Computed values

LiBC4N4 in P-43m was studied in r2SCAN+rVV10, where its mass per unit volume equals 1.24 g/cc, its formation energy with respect to competing phases equals 464 meV/atom and its cohesive energy E_c equals 5.82 eV atom⁻¹. Measurements on LiBC4N4 (P-43m) find a density of 1.228 g/cm³ (cubic, calculated from X-ray cell). Cu2HgO4 in I41/a (gap: HSE06) was studied in r2SCAN with the gap of HSE06, with independent particles, where its thickness giving an optical density (OD) of 3 at a wavelength of 193 nm equals 71 nm, its optical constant n of the film at a wavelength of 193 nm equals 1.37 and its k (film, λ = 193 nm) equals 1.55. Within r²SCAN, the (1 1 1) facet of L12 FePd3 in Pm-3m is found to have a surface energy per unit area of 1.62 J/m2. Within rev-vdW-DF2, Sn2Se3 in P-3m1 is found to have a calculated E_gap of 0.00 eV.